## pyrochlore Hg2Nb2O7
an optimally tuned hybrid (PBE-based, with a spin-orbit correction) results
min. direct gap minus Eg (optimally tuned hybrid DFT): 0.58 eV

## Cd2PbSiP4 (I-4)
an optimally tuned hybrid (PBE-based, with a spin-orbit correction) results
min. direct gap minus Eg (optimally tuned hybrid DFT): 0.00 eV

## AsS2 (P21)
an optimally tuned hybrid (PBE-based, with a spin-orbit correction) results
min. direct gap minus Eg (optimally tuned hybrid DFT): 0.00 eV

## Suzuki-type Na6CdCl8
an optimally tuned hybrid (PBE-based, with a spin-orbit correction) results
min. direct gap minus Eg (optimally tuned hybrid DFT): 0.00 eV

## Ag2HgSiSe4 (I-42m)
an optimally tuned hybrid (PBE-based, with a spin-orbit correction) results
min. direct gap minus Eg (optimally tuned hybrid DFT): 0.00 eV

## calcite calcium carbonate (R-3c)
an optimally tuned hybrid (PBE-based) results
min. direct gap minus Eg (optimally tuned hybrid DFT): 0.26 eV
SR exact-exchange weight from optimal tuning: 36.4 %
spatial spread of the Wannier orbital on which the hybrid functional is tuned: 1.61 Å²

## lutetium pyrosilicate (Lu2Si2O7) (C2/m)
an optimally tuned hybrid (PBE-based, with a spin-orbit correction) results
min. direct gap minus Eg (optimally tuned hybrid DFT): 0.00 eV

## zinc pyroarsenate (Zn2As2O7) (C2/m)
an optimally tuned hybrid (PBE-based, with a spin-orbit correction) results
min. direct gap minus Eg (optimally tuned hybrid DFT): 0.44 eV

## BaY2S4 (Pnma)
an optimally tuned hybrid (PBE-based, with a spin-orbit correction) results
min. direct gap minus Eg (optimally tuned hybrid DFT): 0.00 eV

## CaNb2O4 (Pbcm)
an optimally tuned hybrid (PBE-based, with a spin-orbit correction) results
min. direct gap minus Eg (optimally tuned hybrid DFT): 0.23 eV

## MgZn3Se4 (P-43m)
an optimally tuned hybrid (PBE-based, with a spin-orbit correction) results
min. direct gap minus Eg (optimally tuned hybrid DFT): 0.00 eV

## Mg4Te3Se (P-4m2)
an optimally tuned hybrid (PBE-based, with a spin-orbit correction) results
min. direct gap minus Eg (optimally tuned hybrid DFT): 0.00 eV

## Mg2HgCdTe4 (I-42m)
an optimally tuned hybrid (PBE-based, with a spin-orbit correction) results
min. direct gap minus Eg (optimally tuned hybrid DFT): 0.00 eV

## Cu2ZnSiSeS3 (Cm)
an optimally tuned hybrid (PBE-based, with a spin-orbit correction) results
min. direct gap minus Eg (optimally tuned hybrid DFT): 0.00 eV

## wurtzite-derived Mg2SbN3 (Cmc21)
an optimally tuned hybrid (PBE-based, with a spin-orbit correction) results
min. direct gap minus Eg (optimally tuned hybrid DFT): 0.00 eV

## cesium strontium iodide (CsSrI3) (Cmcm)
an optimally tuned hybrid (PBE-based, with a spin-orbit correction) results
min. direct gap minus Eg (optimally tuned hybrid DFT): 0.21 eV